HSE06 gives rhombohedral ZnTiMoO6 (space group R3) a calculated E_gap of 4.5 eV. TASK predicts that rhombohedral Rb2Sn2O3 (space group R-3m) has a calculated E_gap of 2.3 eV.